Calculated properties

| formula | symmetry | case | theory | remark | result | lab value |
|---|---|---|---|---|---|---|
| C2Cl16Si6 | P-1, No. 2 | at a pressure of 4.5 GPa | DD-RSH-CAM | - | calculated band gap 7.25 eV | - |
| CSi | P3m1, No. 156 | - | B1WC | - | onset of strong absorption (10 per μm) 5.647 eV; reflectance at 589 nm 19.05 %; refractive index at 589 nm 2.549; extinction coefficient at 589 nm 0.000; refractive index at 193 nm 3.766; extinction coefficient at 193 nm 0.634 | CSi (α, P63mc): refractive index = 2.68 |
| CsRbLa2O4 | P-6m2 | - | PBEsol | - | transverse speed of sound in a polycrystal 2.336 km/s; elastic Debye temperature 287.0 K | - |
| scheelite-type BaWO4 | I41/a | -2.4% uniaxial strain along [001] | mBEEF | - | volume 17.1 Å³ per atom | - |
| IrSb | P6_3mc, No. 186 | - | LDA | - | density of states within about 0.2 eV of the Fermi level 0.441 states/eV per atom; mean Fermi velocity 7.282 10⁵ m/s; energy relative to the P63/mmc structure 521.6 meV/atom | - |
| FeMoTa6W4 | Imm2, No. 44 | - | SevenNet-l3i5 (machine-learned potential) | - | shear modulus (Hill average) 54.01 GPa; Young's modulus (Hill average) 150.9 GPa; Poisson's ratio (Hill average) 0.397; longitudinal speed of sound in a polycrystal 4.401 km/s; transverse speed of sound in a polycrystal 1.819 km/s; elastic Debye temperature 239.6 K | - |
| C4H2N4S4 | C2/c | at 1.5 GPa | r²SCAN+D3(BJ)-ATM | doubtful | hole mass (harmonic mean over directions) 2.712 m_e | - |
| In3GaP3Sb | Cm | - | HSE06 | - | calculated smallest direct gap 0.273 eV | - |
| YSc2GaC | P4/mmm | on the lattice of YSc2AlC | LDA | - | calculated band gap 0.00 eV | - |
| FLuS | R-3m, No. 166 | +1.12% shear deformation between [0001] and [11-20] | PBEsol+D3 | - | calculated band gap 2.19 eV | - |
| MnSnSr | P4/nmm, No. 129 | at a pressure of 2 GPa | HSE06 | - | magnetic moment 0.00 μB per atom | - |
| La2Y2PtCu3 | Cm | - | PBEsol | - | volume 22.5 Å³ per atom | - |
| GeS7Sn3Te | P3m1, No. 156 | at the lattice parameters of HfSn3S7Te | r²SCAN+rVV10 | - | mean distance to the nearest neighbour 2.589 Å; mean distance from the Ge site to its 6 nearest neighbours 2.505 Å | - |
| GaInSSe | Pmn2_1, No. 31 | +2% equibiaxial strain in (001) | GLLB-SC | - | electron effective mass 0.45 electron masses | - |
| AgIr4Ni3 | P-4m2, No. 115 | - | r²SCAN-L | - | calculated band gap 0.00 eV | - |
| S4Sn2Te2Zr | P-3m1, No. 164 | at a pressure of 6 GPa | HSE06 | - | density of states within about 0.2 eV of the Fermi level 0.190 states/eV per atom | - |
| H2OSe | Pca2_1, No. 29 | - | HSE06+D3 | - | electron effective mass 0.53 electron masses | - |
| Br6CdSi | R-3, No. 148 | - | WC | without LO-TO splitting | highest zone-center phonon 313 cm⁻¹ | - |
| Al2BaHfO6 | P4/mmm, No. 123 | - | PBEsol | - | hole mass (harmonic mean over directions) 1.996 m_e | - |
| MgCdZn2S4 | R3m | +1.5% biaxial strain in the (0001) plane | PBEsol | - | electron effective mass 0.17 electron masses | - |
| C8H10N2 | P21/c | at 2 GPa | HSE06+D3(BJ) | - | calculated band gap 7.46 eV | - |
| Hg4SSe3 | P-43m, No. 215 | - | PBEsol | - | shear modulus (Hill average) 14.27 GPa; Young's modulus (Hill average) 39.31 GPa; elastic constant C11 63.80 GPa; elastic constant C12 48.41 GPa; elastic constant C44 21.55 GPa; Poisson's ratio (Hill average) 0.378 | - |
| CaSe2Te | P4mm, No. 99 | - | r2SCAN | - | calculated band gap 0.00 eV | - |
| Pt4Co4Ga | I4/mmm | - | PBEsol | - | elastic constant C13 193.0 GPa; elastic constant C33 330.2 GPa; elastic constant C44 147.5 GPa; largest spin moment on one atom 1.780 μB; Poisson's ratio (Hill average) 0.309; longitudinal speed of sound in a polycrystal 4.817 km/s | - |
| Co3FeN | Pm-3m, No. 221 | - | LDA | - | formation energy -0.10 eV per atom | - |
| Ga2LaPd2Pt | Cmmm, No. 65 | - | PBEsol+DMFT | - | largest lasting moment of a d shell in the paramagnet 0.020 μB; largest instantaneous moment of a d shell 0.742 μB; mass enhancement of the quasiparticles 1.011 | - |
| Co11NiRu2Zn2 | I4/mmm, No. 139 | +1% equibiaxial strain in (001) | PBEsol | - | density of states within about 0.4 eV of the Fermi level 1.560 states/eV per atom; spin polarisation near the Fermi level -26.59 %; largest spin moment on one atom 1.518 μB; energy relative to the unstrained cell 1.719 meV/atom; mean in-plane stress, positive in tension 2.466 GPa | - |
| Ni5AuAgIn5 | Cm | - | r2SCAN | doubtful: it includes the strain energy of another functional's geometry | formation energy -0.12 eV per atom | - |
| La2Rh3Cd | R-3m | on the lattice of La2Rh3Zn | r2SCAN | - | mean distance to the nearest neighbour 2.696 Å; mean distance from the Cd site to its 6 nearest neighbours 2.591 Å | - |
| Au2O4Zn | Fd-3m, No. 227 | - | SevenNet-l3i5 (machine-learned potential) | - | formation energy -0.13 eV per atom | - |
| MnAgCuAl | F-43m | +2% biaxial strain in the (001) plane, other dimensions held | PBEsol+DMFT | - | calculated band gap 0.00 eV | - |
| Bi2ClInS4 | C2/m, No. 12 | - | LAK | doubtful | hole mass (harmonic mean over directions) 0.893 m_e | - |